DFT results

Within r2SCAN meta-GGA, orthorhombic TaRh3Zn2 in Cmmm is found to have an imaginary part of the dielectric constant due to interband transitions at 3 eV of 21 and an imaginary part of the dielectric constant due to interband transitions at 5 eV of 12.